DFT results

formula  symmetry  system  functional  remark  result
hexagonal ThRh2(10-10) slab  P6_3/mmc  d_slab = 16.2 Å  r²SCAN  -  surface formation energy 1.6 J/m^2
trigonal ordered Ta0.25Nb0.75Se2  P3m1  point defect Ta_{i}^{0}, 36-atom host supercell, chemical potentials taken from the elemental phases  LDA  doubtful: it includes the strain energy of another functional's geometry  formation enthalpy -1.2 eV
NiAl7  P-6m2  (11-20) surface, 5.7 Å film  PBE  -  work function Φ 4.0 eV
monoclinic ZrTiN2O  Cc  point defect V_{N}^{0} (site 1 of 2), 30-atom supercell  PBE  -  mean outward displacement of first-shell atoms from the defect site 0.123 angstrom; greatest distance moved by any host atom 0.288 angstrom
trigonal Zr3CN2(10-10) slab  P-3m1  d_slab = 8.5 Å  PBEsol  -  work function Φ 3.6 eV
willemite-II silicon nitride  -  point defect Ga_{Si}, sublattice concentration 1/12  SevenNet-0 (machine-learned potential)  -  substitutional energy 2.6 eV
VMoO5  P4/n  sheet, 2 layers  vdW-DF-cx  -  net spin moment 0.1 Bohr magnetons per atom
rhombohedral ordered Sn0.5Si0.5C  R3m  -  r²SCAN  -  theoretical band gap 1.2 eV
rhombohedral ordered Sc0.6Ga0.4N  R-3m  -  LDA  -  ε_s 44
α-SnO  P4/nmm  sheet, 1 layer  LDA  -  formation enthalpy -1.4 eV per atom
monoclinic NaLiAl2O4  C2/m  -  SevenNet-l3i5 (machine-learned potential)  -  modulus of rigidity (Hill average) 86.87 GPa; Hill-averaged Young's modulus 215.0 GPa; VRH Poisson's ratio 0.237; longitudinal sound velocity v_l (polycrystalline) 8.652 km/s; isotropic aggregate V_S 5.078 km/s; Debye temperature derived from elastic moduli 802.4 K
rhombohedral FeCo6  R-3m  -  MACE-MPA-0 (machine-learned potential)  -  modulus of rigidity (Hill average) 70.39 GPa; Hill-averaged Young's modulus 185.6 GPa; elastic stiffness constant C11 311.3 GPa; elastic stiffness constant C12 114.0 GPa; elastic stiffness constant C13 84.85 GPa; elastic stiffness constant C33 338.7 GPa